| crystal | space group | case | functional | remark | isotropic ²⁹Si hyperfine coupling a [MHz] | axial ²⁹Si hyperfine coupling b (A∥ = a + 2b) [MHz] |
|---|---|---|---|---|---|---|
| α-quartz SiO2 | P3221 | interstitial C, charge -1, spin 1/2, about C1 symmetry, nucleus: Si with 3 O at 1.62 to 1.63 Å and 1 C at 1.81 Å, 1.81 Å from the atom with the most spin, mean of 2 alike | PBEsol on HSE06 geometries | the isotropic part lacks core polarization | 35.0 | -3.18 |
| diamond cubic Si | Fd-3m | Zn on Si's site next to interstitial F, charge 0, spin 1/2, about Cs symmetry, nucleus: Si with 4 Si at 2.35 to 2.36 Å, 3.68 Å from the atom with the most spin | r²SCAN on HSE06 geometries | the isotropic part lacks core polarization | -24.6 | -5.83 |
| 4H-SiC | - | carbon–silicon divacancy, 4H polytype, charge 0, spin 1, on the hexagonal site of Si and the quasi-cubic site of C, about Cs symmetry, nucleus: Si with 4 C at 1.83 to 1.91 Å, 1.83 Å from the atom with the most spin, mean of 2 alike, the 2nd highest in isotropic coupling's size of 3 such | DD-PBE0 on HSE06 geometries | the ground state is unsure; the isotropic part lacks core polarization | 11.3 | 0.12 |
| beta-Si3N4 | - | Y-for-Si substitution, charge +1, spin 1, about Cs symmetry, nucleus: Si with 4 N at 1.70 to 1.78 Å, 1.78 Å from the atom with the most spin | DD-PBE0 on HSE06 geometries | the isotropic part lacks core polarization | 21.2 | -0.77 |